Calculations on a C-on-O substitution ($\mathrm{C_{O}}$) in Sc$_{5}$O$_{2}$ (No. 15) (C doping level: 12.5%) with r2SCAN meta-GGA yield a mean density of states in a window of roughly ±0.4 eV centred on E$_{F}$ of 1.000 states/eV per atom. With rev-vdW-DF2, we obtain for Sb substituting for Cr (14-fold site) in Cr (Pm-3n) (1 in 32) a mean density of states in a window of roughly ±0.4 eV centred on E$_{F}$ of 0.901 states/eV per atom. With HISS, we obtain for ZrRhCuSi$_{2}$ (No. 119) a mean density of states in a window of roughly ±0.4 eV centred on E$_{F}$ of 0.338 states/eV per atom. Calculations on Mo substituting for Ta in HfTaSe (P4/nmm) (1 in 8) with optB88-vdW yield a mean density of states in a window of roughly ±0.4 eV centred on E$_{F}$ of 0.539 states/eV per atom. With r2SCAN meta-GGA, we obtain for a neutral vacant Al site ($\mathrm{Va_{Al}}$) (site 1 of 5) in Mo$_{2}$CoAl$_{9}$ (No. 1) (36-site supercell) a mean density of states in a window of roughly ±0.4 eV centred on E$_{F}$ of 0.474 states/eV per atom. Calculations on Y$_{2}$Ni$_{4}$ZnGe$_{3}$ (No. 21) with HSE06 hybrid DFT yield a mean density of states in a window of roughly ±0.4 eV centred on E$_{F}$ of 0.462 states/eV per atom. Calculations on Zr$_{2}$CoNiGe$_{2}$ (No. 26) with r2SCAN meta-GGA yield a mean density of states in a window of roughly ±0.4 eV centred on E$_{F}$ of 0.629 states/eV per atom. With DFT (PBEsol), we obtain for a Bi-on-Sn substitution ($\mathrm{Bi_{Sn}}$) in CdSn$_{2}$Te$_{3}$ (No. 139) (1 out of 10) a mean density of states in a window of roughly ±0.4 eV centred on E$_{F}$ of 0.222 states/eV per atom. With GFN1-xTB (tight binding), we obtain for a neutral vacant C site ($\mathrm{Va_{C}}$) (site 2 of 4) in WSi$_{5}$C$_{6}$ (No. 25) (48-site supercell) a mean density of states in a window of roughly ±0.4 eV centred on E$_{F}$ of 0.176 states/eV per atom. With DFT (PBEsol), we obtain for the neutral O interstitial ($\mathrm{O_{i}}$) in V$_{3}$Cr$_{5}$ (No. 123) (32-site supercell) a mean density of states in a window of roughly ±0.4 eV centred on E$_{F}$ of 0.651 states/eV per atom. Calculations on the neutral N interstitial ($\mathrm{N_{i}}$) in calcite-type TiBO$_{3}$ (40-site supercell) with DFT (PBEsol) yield a mean density of states in a window of roughly ±0.4 eV centred on E$_{F}$ of 0.412 states/eV per atom, a spin polarisation in the vicinity of the Fermi level of 83.51 %, a total spin magnetic moment of the cell of 5 Bohr magnetons and a largest local spin magnetic moment μ$_{spin}$ of 0.688 Bohr magnetons. Calculations on TaMo$_{2}$BC (No. 26) with rSCAN yield a mean density of states in a window of roughly ±0.4 eV centred on E$_{F}$ of 0.488 states/eV per atom. With r2SCAN+rVV10, we obtain for a neutral vacant Sc site ($\mathrm{Va_{Sc}}$) in ScTiCu$_{4}$Al$_{2}$ (No. 123) (32-site supercell) a mean density of states in a window of roughly ±0.4 eV centred on E$_{F}$ of 0.398 states/eV per atom. With r2SCAN meta-GGA, we obtain for a neutral Ru antisite on the vanadium site ($\mathrm{Ru_{V}}$) in NbVRu$_{2}$ (No. 123) (32-site supercell) a mean density of states in a window of roughly ±0.4 eV centred on E$_{F}$ of 0.935 states/eV per atom. With HSE06 hybrid DFT, we obtain for IrNiGe$_{2}$ (No. 26) a mean density of states in a window of roughly ±0.4 eV centred on E$_{F}$ of 0.219 states/eV per atom. With rev-vdW-DF2, we obtain for PtPd4Se8 (R-3m) a mean density of states in a window of roughly ±0.4 eV centred on E$_{F}$ of 0.424 states/eV per atom. With HSE06 hybrid DFT, we obtain for Ca2Mg3ZnIn (P-1) a mean density of states in a window of roughly ±0.4 eV centred on E$_{F}$ of 0.424 states/eV per atom and a mixing energy relative to Ca$_{2}$Mg$_{3}$Zn$_{2}$ and Ca$_{2}$Mg$_{3}$In$_{2}$ in the C2/m structure of 1.601 meV/atom. Calculations on a Sb-on-P substitution ($\mathrm{Sb_{P}}$) in BaScP$_{2}$O$_{8}$ (No. 164) (1 out of 6) with HLE17 yield a mean density of states in a window of roughly ±0.4 eV centred on E$_{F}$ of 0.807 states/eV per atom. With r2SCAN meta-GGA, we obtain for ScZrN2 (P4/mmm) a mean density of states in a window of roughly ±0.4 eV centred on E$_{F}$ of 0.218 states/eV per atom. Calculations on Mg5Zn (R32) with DFT (PBEsol) (remark: doubtful) yield a mean density of states in a window of roughly ±0.4 eV centred on E$_{F}$ of 0.336 states/eV per atom. Calculations on a neutral U vacancy in Li2UN2 (P-3m1) (30-atom cell) with AM05+SOC yield a mean density of states in a window of roughly ±0.4 eV centred on E$_{F}$ of 0.599 states/eV per atom, a total spin magnetic moment of the cell of 4.075 Bohr magnetons, a largest local spin magnetic moment μ$_{spin}$ of 1.298 Bohr magnetons and a largest absolute orbital contribution to an atom's magnetic moment of 1.549 Bohr magnetons. Calculations on ZrHf$_{4}$Co (No. 123) with r2SCAN meta-GGA yield a mean density of states in a window of roughly ±0.4 eV centred on E$_{F}$ of 1.107 states/eV per atom. With DFT (PBEsol), we obtain for an Ag-on-Pd substitution ($\mathrm{Ag_{Pd}}$) (8-fold site) in YPd$_{3}$Ga$_{4}$ (No. 123) (Ag doping level: 16.7%) a mean density of states in a window of roughly ±0.4 eV centred on E$_{F}$ of 0.454 states/eV per atom. Calculations on HfCrP (Pnma) with HSE06 hybrid DFT yield a mean density of states in a window of roughly ±0.4 eV centred on E$_{F}$ of 0.317 states/eV per atom, a spin polarisation in the vicinity of the Fermi level of -35.90 % and a largest local spin magnetic moment μ$_{spin}$ of 2.916 Bohr magnetons. Calculations on CaMn$_{4}$Al$_{8}$ (No. 71) with HSE06 hybrid DFT (remark: not the ground state; doubtful) yield a mean density of states in a window of roughly ±0.4 eV centred on E$_{F}$ of 0.369 states/eV per atom. Calculations on a neutral Bi antisite on the In site ($\mathrm{Bi_{In}}$) in Pt$_{9}$In$_{2}$Bi (No. 123) (24-site supercell) with r2SCAN meta-GGA yield a mean density of states in a window of roughly ±0.4 eV centred on E$_{F}$ of 0.433 states/eV per atom. With r2SCAN meta-GGA, we obtain for Mg$_{5}$Pd$_{4}$In$_{4}$ (No. 2) a mean density of states in a window of roughly ±0.4 eV centred on E$_{F}$ of 0.256 states/eV per atom. With DFT (PBEsol), we obtain for Mn2Pd5Sb (Pbam) a mean density of states in a window of roughly ±0.4 eV centred on E$_{F}$ of 0.447 states/eV per atom and a largest local spin magnetic moment μ$_{spin}$ of 4.063 Bohr magnetons. With HSE06 hybrid DFT, we obtain for PdSbF$_{6}$ (No. 225) (remark: doubtful: the run may have ended in a false, metastable or unconverged electronic or spin state) a mean density of states in a window of roughly ±0.4 eV centred on E$_{F}$ of 0.454 states/eV per atom. Calculations on Mg$_{2}$RhAl$_{3}$ (No. 166) with r2SCAN+rVV10 yield a mean density of states in a window of roughly ±0.4 eV centred on E$_{F}$ of 0.322 states/eV per atom. With r2SCAN meta-GGA, we obtain for a neutral vacant Pt site ($\mathrm{Va_{Pt}}$) (5-fold site) in Sr$_{2}$Pt$_{3}$Ga$_{4}$Sn (No. 115) (30-site supercell) a mean density of states in a window of roughly ±0.4 eV centred on E$_{F}$ of 0.433 states/eV per atom. With TM, we obtain for Nb$_{2}$WAlC$_{2}$ (No. 156) a mean density of states in a window of roughly ±0.4 eV centred on E$_{F}$ of 0.424 states/eV per atom.